Calculated properties

formula & system & functional & remark & result \\
\hline
a free-standing (0001) film of 7 cation layers cut from wurtzite (P63mc) ZnO & 2×2 cell, with 2 × (OH⁻ added on the positive face and H⁺ added on the negative face), doped with 1 In for Zn and 1 N for O per 36 Å² cell, dopants in the middle layers & one-shot HSE06 on r2SCAN+rVV10 orbitals and geometries & not checked against measurements & solution energy (taking up bixbyite In2O3 and NH3 and giving off wurtzite ZnO and H2O) 2.165 eV per In \\
Ru(Me-amd)2(CO)2 adsorbed on Ru(10-15) precovered with 5.9 O per nm² & 1.69 nm² cell, Me-amd: N,N'-dimethylacetamidinate & rev-vdW-DF2 & this method missed its lab check on clean surfaces; the layer rearranges into a higher form than its reference, and a lower one may exist; the search may have missed a lower arrangement of the layer & Ead (negative = bound) -3.88 eV \\